Br4K2NaRb (P2/m) by rev-vdW-DF2 => calculated band-gap energy 3.93 eV